According to r2SCAN with HSE06 band edges, S vacancy in AgGaGeS4 [I-4] has an ε(2+/0) − Ev of 0.79 eV, an Ec − ε(2+/0) of 2.28 eV, an ε(0/1-) − Ev of 1.88 eV, an Ec − ε(0/1-) of 1.19 eV, an ε(1-/2-) − Ev of 2.52 eV and an Ec − ε(1-/2-) of 0.55 eV.